First-principles data

hexagonal AlZnMg (space group P-62m, no. 189); PET-OMAD-S (machine-learned potential); lowest optical phonon frequency at Γ (imaginary shown as negative) 109.7 cm^-1
tetragonal ZnTi5 (space group P4/mmm, no. 123); BEEF-vdW; volume 16.8 Å^3/atom
Sc3IrRh2Ga3 (space group P-62m); PET-OMAD-S (machine-learned potential); bulk modulus K 125 GPa
tetragonal InFe8 (space group I4/mmm, no. 139); r2SCAN+rVV10; formation enthalpy 0.07 eV atom⁻¹
L12 Ni3Mn; PBEsol; DOS within ~0.2 eV of EF 1.137 states/eV per atom; mean magnitude of the group velocity on the Fermi surface 2.387 10⁵ m/s; degree of spin polarisation around EF 14.25 %; largest atomic spin magnetic moment 3.050 Bohr magnetons [lab value: ordered moment 3.2 μB (for Mn, ordered alloy)]
KAuSe2 (space group P4/mbm); r²SCAN; formation enthalpy -0.71 eV atom⁻¹
monoclinic Tl2KRbS2 (space group Pm, no. 6); BEEF-vdW; volume 36.1 Å^3/atom
orthorhombic ZrAl2O5 (space group Cmcm, no. 63), (001)-plane biaxial strain: +0.5%; rev-vdW-DF2; calculated energy gap 4.74 eV
tetragonal W2Se5O (space group I4/mmm, no. 139); r²SCAN; crystallographic density Dx 6.159 g/cm3; average nearest-neighbor distance ⟨dNN⟩ 2.256 Å; lattice parameter a 6.997 Å; length of lattice vector c 8.574 Å; average distance from O to its 2 nearest neighbors 1.911 Å; average distance from Se to its 2 nearest neighbors 2.463 Å
orthorhombic GaAgSTe (space group I212121, no. 24); LDA (VWN); calculated smallest direct gap 0.440 eV
rhombohedral RhScH6 (space group R-3m, no. 166); PBEsol; volume 7.0 Å^3/atom
HfSnS4 (space group P2/m); GW (G0W0 from r2SCAN); calculated energy gap 1.00 eV
SiSe2F5 (space group C2/m), +0.75% shear strain between [100] and [010]; rVV10; lowest optical phonon frequency at Γ (imaginary shown as negative) 50.11 cm^-1
orthorhombic AlFe (space group Imma, no. 74), pressurized to 4 GPa; AM05; net spin moment 0.73 μ_B/atom
orthorhombic VTiGe4 (space group F222, no. 22); r²SCAN; room-temperature resistivity 27.1 micro-ohm cm
orthorhombic AlZn2PdLa (space group Imm2, no. 44); r²SCAN; lattice parameter a 4.169 Å; lattice constant b 4.321 Å; length of lattice vector c 10.94 Å; crystallographic density Dx 6.792 g/cm3; average nearest-neighbor distance ⟨dNN⟩ 2.675 Å